formula & symmetry & system & theory & lattice constant a [Å] & lattice constant c [Å] & mean distance from the doped site to its 4 nearest neighbours [Å] & change in volume per atom [%] \\
\hline
ordered GaSb$_{0.5}$P$_{0.5}$ & P$\bar{4}$m2, #115 & point defect Te$_{P}$, 1 in 8 & DFT (PBEsol) & 4.136 & 5.805 & 2.754 & 3.232 \\